{"compound": "trigonal Ga1 Ir2 O6", "space_group": "P321, No. 150", "method": "r2SCAN", "bulk modulus [GPa]": 255}
{"compound": "triclinic Co1 Ni1 O12 V4", "space_group": "P1, No. 1", "method": "r2SCAN+U", "elastic constant (C24) [GPa]": 5.4, "elastic constant (C25) [GPa]": -5.7, "elastic constant (C26) [GPa]": 9.0, "elastic constant (C34) [GPa]": 6.6, "elastic constant (C35) [GPa]": 8.7, "elastic constant (C36) [GPa]": -4.1}
{"compound": "monoclinic Cs2 Te3 U1", "space_group": "C2/m, No. 12", "method": "HSE06", "calculated least direct gap [eV]": 1.93}
{"compound": "monoclinic Bi1 Te1 Zr3", "space_group": "P21/m, No. 11", "method": "r2SCAN+rVV10", "formation energy [eV/atom]": -0.7}